crystal	symmetry	case	functional	result
monoclinic Ag2 Ga2 S3 Te1	C2, monoclinic	biaxially strained by -3% in the (001) plane	r2SCAN meta-GGA	energy relative to the unstrained cell 9.062 meV/atom; mean in-plane stress, positive in tension -2.046 GPa
hexagonal Rb1 Sc1 Te2	P63/mmc, hexagonal	biaxially strained by +0.8% in the (0001) plane	MS2	energy relative to the unstrained cell 0.661 meV/atom; mean in-plane stress, positive in tension 0.488 GPa
scheelite-type HfSiO4	I41/a, tetragonal	(110) in-plane biaxial strain of +2.4%, no out-of-plane cell relaxation	OFR2	energy relative to the unstrained cell 18.20 meV/atom; mean in-plane stress, positive in tension 12.37 GPa
orthorhombic In1 S1	Pnnm, orthorhombic	biaxially strained by +1% in the (100) plane	DFT (PBEsol)	energy relative to the unstrained cell 0.886 meV/atom; mean in-plane stress, positive in tension 0.622 GPa
Pb5SeTe4	C2/m	+3% biaxial strain in the (010) plane	DFT (PBEsol)	energy relative to the unstrained cell 14.96 meV/atom; mean in-plane stress, positive in tension 2.354 GPa
rhombohedral Hg1 S1 Se4 Zn4	R3m, rhombohedral	biaxially strained by -0.5% in the (10-10) plane	Stillinger-Weber (force field)	energy relative to the unstrained cell 0.386 meV/atom; mean in-plane stress, positive in tension -0.537 GPa
monoclinic As1 Cd2 Ge2 P3	C2, monoclinic	uniaxial strain ε = +2% along [100]	PET-OMat-S (machine-learned potential)	energy relative to the unstrained cell 2.044 meV/atom; uniaxial stress, positive in tension 1.378 GPa
monoclinic Bi2 O11 Ti4	C2/m, monoclinic	(001) in-plane biaxial strain of +2%, no out-of-plane cell relaxation	DFT (PBEsol)	energy relative to the unstrained cell 10.50 meV/atom; mean in-plane stress, positive in tension 6.609 GPa
tetragonal Al4 As1 S3	I4/mmm, tetragonal	uniaxial strain ε = +1.2% along [001]	CHGNet 0.3.0 (machine-learned potential)	energy relative to the unstrained cell 0.958 meV/atom; uniaxial stress, positive in tension 1.452 GPa
ferroelectric LiTaO3	R3c	-1.6% biaxial strain in the (10-10) plane	PET-MAD-S 1.6 (machine-learned potential)	energy relative to the unstrained cell 5.112 meV/atom; mean in-plane stress, positive in tension -4.928 GPa
tetragonal Al3 Co4 Ge1	P4/mmm, tetragonal	biaxially strained by -2% in the (001) plane	MACE-MPA-0 (machine-learned potential)	energy relative to the unstrained cell 8.570 meV/atom; mean in-plane stress, positive in tension -5.793 GPa
tetragonal Ge1 Li2 Mg1 Te4	I-4, tetragonal	biaxially strained by +1% in the (001) plane	r2SCAN meta-GGA	energy relative to the unstrained cell 0.464 meV/atom; mean in-plane stress, positive in tension 0.230 GPa
orthorhombic Hf2 O6 Pb1 Sr1	Imm2, orthorhombic	uniaxial strain ε = +1% along [001]	MACE-MPA-0 (machine-learned potential)	energy relative to the unstrained cell 0.940 meV/atom; uniaxial stress, positive in tension 2.127 GPa
B4N2PAs	P3m1	+0.75% shear strain between [11-20] and [0001]	PET-MAD-S 1.6 (machine-learned potential)	energy relative to the unstrained cell 0.147 meV/atom; shear stress 0.895 GPa
triclinic As2 S5 Se1 Sn3	P1, triclinic	biaxially strained by +1% in the (010) plane	PET-OMAD-S (machine-learned potential)	energy relative to the unstrained cell 0.692 meV/atom; mean in-plane stress, positive in tension 0.418 GPa
monoclinic Al1 Ir1 Li2 O4	P2/m, monoclinic	biaxially strained by -1% in the (100) plane	DFT (PBEsol)	energy relative to the unstrained cell 2.213 meV/atom; mean in-plane stress, positive in tension -4.019 GPa
tetragonal Cs1 K1 Na2 Te2	P4mm, tetragonal	(110) in-plane biaxial strain of +2.4%, no out-of-plane cell relaxation	PET-OMat-S (machine-learned potential)	energy relative to the unstrained cell 4.484 meV/atom; mean in-plane stress, positive in tension 0.713 GPa
Sr2SnO2SeS	Cm	-1% biaxial strain in the (100) plane	r2SCAN meta-GGA	energy relative to the unstrained cell 1.580 meV/atom; mean in-plane stress, positive in tension -1.240 GPa
tetragonal In3 Ru1	P42/mnm, tetragonal	biaxially strained by +2% in the (110) plane	optPBE-vdW	energy relative to the unstrained cell 8.249 meV/atom; mean in-plane stress, positive in tension 2.801 GPa
rhombohedral Lu1 Na1 S2	R-3m, rhombohedral	biaxially strained by -3% in the (0001) plane	PET-MAD-S 1.6 (machine-learned potential)	energy relative to the unstrained cell 16.51 meV/atom; mean in-plane stress, positive in tension -4.245 GPa
orthorhombic Ag1 Cu2 P1 S4	Pmn21, orthorhombic	+2.4% uniaxial deformation along [010], cell otherwise fixed	r2SCAN meta-GGA	energy relative to the unstrained cell 3.563 meV/atom; uniaxial stress, positive in tension 2.528 GPa
orthorhombic C1 Ge3 Si2	Imm2, orthorhombic	+1.5% [010]/[100] shear strain	MACE-MPA-0 (machine-learned potential)	energy relative to the unstrained cell 0.304 meV/atom; shear stress 0.364 GPa
cubic Cd1 La3 O1	Pm-3m, cubic	uniaxial strain ε = -1% along [110]	r2SCAN meta-GGA	energy relative to the unstrained cell 0.802 meV/atom; uniaxial stress, positive in tension -0.967 GPa
monoclinic Cd1 Mg2 Te4 Zn1	Cm, monoclinic	uniaxial strain ε = -1.5% along [010]	r2SCAN meta-GGA	energy relative to the unstrained cell 1.018 meV/atom; uniaxial stress, positive in tension -0.669 GPa
zinc-blende ZnSe	F-43m	-1.5% uniaxial strain along [001]	r2SCAN+D3(BJ)-ATM	energy relative to the unstrained cell 0.791 meV/atom; uniaxial stress, positive in tension -0.737 GPa
HgTe	P42/mnm	+1.5% biaxial strain in the (001) plane, other dimensions held	DFT (PBEsol)	energy relative to the unstrained cell 3.901 meV/atom; mean in-plane stress, positive in tension 1.105 GPa
V2MoO8	Cmm2	-2% uniaxial strain along [001]	DFT (PBEsol)	energy relative to the unstrained cell 0.860 meV/atom; uniaxial stress, positive in tension -1.165 GPa
In2Ga2S3Se	Cm	+1% biaxial strain in the (100) plane	r2SCAN+D3(BJ)	energy relative to the unstrained cell 1.659 meV/atom; mean in-plane stress, positive in tension 1.058 GPa
tetragonal Cd1 Pb4 S3 Se2	I4mm, tetragonal	biaxially strained by +2.25% in the (110) plane	MACE-MPA-0 (machine-learned potential)	energy relative to the unstrained cell 8.441 meV/atom; mean in-plane stress, positive in tension 1.998 GPa
orthorhombic Hf1 O4 Sn1	Cmmm, orthorhombic	biaxially strained by -3% in the (001) plane	DFT (PBEsol)	energy relative to the unstrained cell 25.75 meV/atom; mean in-plane stress, positive in tension -11.16 GPa
WMo3Te8	Imm2	+3% biaxial strain in the (010) plane	r2SCAN+rVV10	energy relative to the unstrained cell 21.37 meV/atom; mean in-plane stress, positive in tension 4.269 GPa
trigonal S1 Zn1	P3m1, trigonal	(0001) in-plane biaxial strain of +2.4%, no out-of-plane cell relaxation	SevenNet-l3i5 (machine-learned potential)	energy relative to the unstrained cell 11.34 meV/atom; mean in-plane stress, positive in tension 3.543 GPa